First-principles data

## CdSnAsSb (Cc), (010) surface, 9.0 Å film
PET-MAD-S 1.6+D3(BJ) (machine-learned potential) results
γ_surf: 0.6 J m⁻²

## Y3Bi2S (P-3m1, trigonal), (10-10)-oriented surface, film thickness 14.6 Å
PBEsol results
γ_surf: 1.2 J m⁻²

## BaSrPtSi (R3m, rhombohedral), (11-20)-oriented surface, film thickness 8.5 Å
r2SCAN results
γ_surf: 0.6 J m⁻²

## FeIr2Ni8 (C2/m, monoclinic), (110)-oriented surface, film thickness 3.4 Å
PBEsol results
γ_surf: 2.9 J m⁻²